formula & space group & system & theory & remark & result \\
\hline
Cu3Ni & Pmmn, orthorhombic & - & BEEF-vdW & - & DOS near EF (about ±0.2 eV) 0.416 states/eV per atom \\
LaW8C9 & Cc & middle pair & HSE06 hybrid DFT & doubtful: it includes the strain energy of another functional's geometry & energy of the pair relative to the two isolated defects -1.201 eV \\
Al5As3Ga2P4 & R3m, rhombohedral & substitutional Si impurity at the P site (Si_P) (site 3 of 4), 1 of 16 replaced & HSE06 hybrid DFT & doubtful: it includes the strain energy of another functional's geometry & substitutional energy 2.9 eV \\
RbZnP & P63/mmc & (11-20) surface, 6.1 Å film & optPBE-vdW & - & ionization potential 3.8 eV \\
RbBeF3 & P212121 & (001) surface, 18.8 Å film & r2SCAN+D3(BJ) & - & ionization potential 7.8 eV \\
AlAu3Mn2(110) slab & P4mm, tetragonal & d_slab = 7.1 Å & r2SCAN meta-GGA & - & surface formation energy 0.9 J/m^2 \\
Cd2HgS3 & P3m1 & (11-20) surface, 6.2 Å film & PBE0@PBE & - & calculated band gap Eg 3.0 eV \\
Ba3Pt7Sn2 & C2/m, monoclinic & neutral Ba vacancy (V_Ba) (20-fold site), 36-site supercell, all Δμ = 0 relative to the elemental phases & r2SCAN meta-GGA & - & formation energy E_f 1.5 eV \\